[transition-state theory on PBEsol with r2SCAN+rVV10's prefactor] a single Pd adatom at an A step (with a square microfacet) of Re(0001) (remark: the same calculation in r2SCAN+rVV10 missed its lab check on barriers): hopping rate per path along the step edge, at its foot, at 25 °C = 0.041 s⁻¹, hopping rate per path along the step edge, at its foot, at 100 °C = 26 s⁻¹, hopping rate per path along the step edge, at its foot, at 250 °C = 43000 s⁻¹, hopping rate per path along the step edge, at its foot, at 400 °C = 2.6e+06 s⁻¹
[transition-state theory on r2SCAN+rVV10 with PBEsol's prefactor] single Cr adatom at a type-A step edge (square microfacet) of Rh(111) (remark: this method missed its lab check on barriers; the slab's magnetism may be an artefact): hopping rate per path along the step edge, at its foot, at 25 °C = 560000 s⁻¹, hopping rate per path along the step edge, at its foot, at 100 °C = 1.4e+07 s⁻¹, hopping rate per path along the step edge, at its foot, at 250 °C = 5.7e+08 s⁻¹, hopping rate per path along the step edge, at its foot, at 400 °C = 4.4e+09 s⁻¹
[transition-state theory on r2SCAN+rVV10] adsorbed Fe monomer at a type-B step (triangular microfacet) on Ag(111) (remark: this method missed its lab check on barriers): hopping rate per path along the step edge, at its foot, at 25 °C = 440000 s⁻¹, hopping rate per path along the step edge, at its foot, at 100 °C = 1e+07 s⁻¹, hopping rate per path along the step edge, at its foot, at 250 °C = 3.6e+08 s⁻¹, hopping rate per path along the step edge, at its foot, at 400 °C = 2.6e+09 s⁻¹
[transition-state theory on RPBE with PBEsol's prefactor] adsorbed Ni monomer at a type-B step (triangular microfacet) on Ru(0001) (remark: the same calculation in r2SCAN+rVV10 missed its lab check on barriers): hopping rate per path along the step edge, at its foot, at 25 °C = 29000 s⁻¹, hopping rate per path along the step edge, at its foot, at 100 °C = 1e+06 s⁻¹, hopping rate per path along the step edge, at its foot, at 250 °C = 6.1e+07 s⁻¹, hopping rate per path along the step edge, at its foot, at 400 °C = 5.8e+08 s⁻¹
[transition-state theory on PBEsol with r2SCAN+rVV10's prefactor] a single Sb adatom at a close-packed step of Cu(100) (remark: the same calculation in r2SCAN+rVV10 missed its lab check on barriers): hopping rate per path along the step edge, at its foot, at 25 °C = 1.8e+07 s⁻¹, hopping rate per path along the step edge, at its foot, at 100 °C = 1.9e+08 s⁻¹, hopping rate per path along the step edge, at its foot, at 250 °C = 2.7e+09 s⁻¹, hopping rate per path along the step edge, at its foot, at 400 °C = 1.2e+10 s⁻¹
[transition-state theory on PBEsol] single Ni adatom at a type-A step edge (square microfacet) of Pd(111) (remark: the same calculation in r2SCAN+rVV10 missed its lab check on barriers): hopping rate per path along the step edge, at its foot, at 25 °C = 270 s⁻¹, hopping rate per path along the step edge, at its foot, at 100 °C = 32000 s⁻¹, hopping rate per path along the step edge, at its foot, at 250 °C = 7.2e+06 s⁻¹, hopping rate per path along the step edge, at its foot, at 400 °C = 1.4e+08 s⁻¹
[transition-state theory on PBEsol] single Pt adatom at a type-A step edge (square microfacet) of Ti(0001) (remark: the same calculation in r2SCAN+rVV10 missed its lab check on barriers): hopping rate per path along the step edge, at its foot, at 25 °C = 3.2e+06 s⁻¹, hopping rate per path along the step edge, at its foot, at 100 °C = 4.7e+07 s⁻¹, hopping rate per path along the step edge, at its foot, at 250 °C = 1e+09 s⁻¹, hopping rate per path along the step edge, at its foot, at 400 °C = 5.6e+09 s⁻¹